Simulation summary

a mean-field microkinetic model on r2SCAN+rVV10//rev-vdW-DF2 (worse than guessing on published processes) gives thermal ALD of Mo on Mo(110) from Mo(acac)3, then Al(CH3)3 (doses: 10 Pa for 2 s then 100 Pa for 10 s, with 5 s purges, acac: acetylacetonate) (remark: this model missed its lab check; the precursor already loosens a ligand as it lands; the model has no sink for the precursor's carbon, so any that stays limits growth; no growth of Mo, with solid C favoured; that may be false, as this functional puts deposition too far uphill) a net Mo growth per cycle (100 °C) of 0.00 atoms/nm² and a net Mo growth per cycle (200 °C) of 0.00 atoms/nm².